* bare Ru(10-10) slab, inhibitor layer of butanethiol (bound by BuSH → C4H9S* + ½ H2), lateral cell area: 0.92 nm²: r2SCAN+rVV10 (remark: this method missed its lab check on layers' densities and losses; its electronic state is in doubt) saturation packing density, limited by available sites or by a loss of over 2.0 eV in energy gain relative to the first molecule 6.5 molecules per nm²
* bare NiAl(110) slab, tetrakis(ethylmethylamido)hafnium adsorbed, lateral cell area: 0.92 nm²: r2SCAN+rVV10 (remark: crowded by its periodic images) change in the cell's dipole moment on adsorption (positive if its positive end points outward) 0.80 e Å, ΔΦ_ads -1.57 eV, zero-point energy correction to the adsorption energy 0.11 eV, molar entropy of adsorption (harmonic) at 250 °C and 1 bar -296 J/(mol K)
* amorphous WO3 with 4.1 OH per nm² (a model of tungsten's native oxide), carrying the product of O-H* + Ru(C6H6)(chd) → O-Ru(C6H6)(chd·H)*, reaction Ru(C6H6)(chd·H)* + H2 → RuH(C6H6)* + chd·H2, surface cell area 1.46 nm², p = 10 Pa: transition-state theory on HSE06-D3(BJ)//r2SCAN+rVV10 (remark: not checked against measurements; a lower path may exist; one patch of a glass that a learned potential made; other bonds change too; with estimated vibrations) base-10 logarithm of the per-site net rate in s⁻¹ at 150 °C, assuming no competing reactions -0.9, base-10 logarithm of the per-site net rate in s⁻¹ at 250 °C, assuming no competing reactions 0.1, base-10 logarithm of the per-site net rate in s⁻¹ at 350 °C, assuming no competing reactions 0.8, base-10 logarithm of the per-site net rate in s⁻¹ at 450 °C, assuming no competing reactions 1.4
* cobalt (0001) with 100% of its fcc hollows filled by adsorbed H, reaction MoO2Cl2 → MoOCl2* + O*, lateral cell area: 0.84 nm²: rev-vdW-DF2//r2SCAN+rVV10 (remark: not checked against measurements) E(adsorbed products) − E(separated reactants) 2.17 eV
* distorted cubic TaN(100), bare, (cyclopentadienyl)tris(dimethylamido)hafnium adsorbed, lateral cell area: 1.54 nm²: transition-state theory on r2SCAN+rVV10 (remark: not checked against measurements; a structure isn't fully relaxed; includes a rearrangement of the surface; the ideal slab's distortion is peculiar to this cell) Arrhenius E_a for molecular desorption at 250 °C 3.69 eV, log10(ν_des / s⁻¹) for desorption of the intact molecule at 250 °C 23.6, log10 of the molecular desorption rate constant in s⁻¹ at 150 °C -20.4, log10 of the molecular desorption rate constant in s⁻¹ at 250 °C -12.0, log10 of the molecular desorption rate constant in s⁻¹ at 350 °C -6.3, log10 of the molecular desorption rate constant in s⁻¹ at 450 °C -2.2
* bare Cu(111), tris(tert-butoxy)(hydroxy)silane adsorbed on a full inhibitor layer of butanethiol (bound by BuSH → C4H9S* + ½ H2; 6.1 per nm²), 1.48 nm² cell, gas at 10 Pa: transition-state theory on optB88-vdW//r2SCAN+rVV10 (remark: not checked against measurements; with estimated vibrations) log10 θ_mol,eq (fractional, non-reactive) at 250 °C -8.7
* bare W(110) slab, reaction Mo(CO)6 → Mo(CO)5* + CO* at a full inhibitor layer of (dimethylamino)dimethyl(octyl)silane (bound by SiMe2(nOct)(NMe2) → SiC11H26N* + CH3*; 1.3 per nm²), lateral cell area: 1.48 nm²: optB88-vdW//r2SCAN+rVV10 (remark: not checked against measurements; the inhibitors move aside, over an unknown barrier; the top may be a constrained point on the way into the layer) E_TS relative to the separated reactants -0.15 eV, inhibitor-induced shift in transition-state energy (inhibited minus uninhibited surface, each at its best site) 4.35 eV
* Si(100)-(2×1), with one OH and one H on each dimer, and every OH on the same side of the row, reaction Si-H* + Ru(dmbd)(CO)3 → Si-Ru(CO)3(dmbd·H)* (Ru(dmbd)(CO)3 = tricarbonyl(2,3-dimethylbutadiene)ruthenium), 1.18 nm² cell: ωB97M-V//r2SCAN+rVV10 (remark: r2SCAN+rVV10 missed its lab check on barriers; the saddle may be that of another motion) activation energy E_a referenced to the adsorbed state 1.60 eV, E_TS relative to the separated reactants 0.88 eV
* amorphous MoO3 with 4.1 OH per nm² (a model of molybdenum's native oxide), carrying the product of O-H* + Mo(NMe2)4 → O-Mo(NMe2)3* + HNMe2, reaction Mo(NMe2)3* + H2 → MoH(NMe2)2* + HNMe2, 1.46 nm² cell: optB88-vdW//r2SCAN+rVV10 (remark: not checked against measurements; a spin crossing wasn't calculated; includes a rearrangement of the surface; its electronic state is in doubt; one patch of a glass that a learned potential made; the precursor's own reaction is doubtful) activation energy E_a referenced to the adsorbed state 1.05 eV
* amorphous SiO2 with 4.1 OH per 100 Å² of surface, reaction O-[C6H15Si]* + Ru(EtCp)2 → O-Ru(EtCp)* + [C6H15Si]EtCp (Ru(EtCp)2 = bis(ethylcyclopentadienyl)ruthenium) at a full inhibitor layer of (tert-butyl)(dimethylamino)dimethylsilane (bound by SiMe2(tBu)(NMe2) + H* → SiC6H15* + C2H7N; 2.1 per nm²), less one molecule per cell,, surface cell area 1.45 nm², p = 10 Pa: transition-state theory on optB88-vdW//r2SCAN+rVV10 (remark: not checked against measurements; from a constrained structure, not a true saddle; one patch of a glass that a learned potential made; the slab has a lower form; with estimated vibrations) log10(k/s⁻¹) from the adsorbed state at 250 °C -38.1
* clean (010) surface of orthorhombic NiSi (Pnma, b < a and b < c), reaction Ru(EtCp)2 → Ru(EtCp)* + EtCp* (Ru(EtCp)2 = bis(ethylcyclopentadienyl)ruthenium) at a full inhibitor layer of (dimethylamino)trimethylsilane (bound by SiMe3(NMe2) → SiC5H14N* + ½ H2; 0.9 per nm²), surface cell area 1.13 nm², p = 10 Pa: transition-state theory on rev-vdW-DF2//r2SCAN+rVV10 (remark: not checked against measurements; from a constrained structure, not a true saddle; the slab has a lower form; with estimated vibrations) Arrhenius activation energy for reaction from the adsorbed state (250 °C) 1.99 eV, log10(k/s⁻¹) from the adsorbed state at 250 °C -6.2, log10 of the reverse rate constant in s⁻¹ at 250 °C -8.0, log10 γ (γ = reaction probability per collision) at 250 °C -14.9
* 2×1 reconstruction of the Si0.5Ge0.5 (100) surface terminated with one chlorine per dimerized atom, reaction GeCl4 → GeCl3* + Cl* (opening one of the surface's Si-Ge bonds), lateral cell area: 1.22 nm²: r2SCAN+rVV10 (remark: this method missed its lab check on barriers; a lower path may exist; one random arrangement of the alloy) activation energy E_a referenced to the adsorbed state 2.88 eV, E_TS relative to the separated reactants 2.58 eV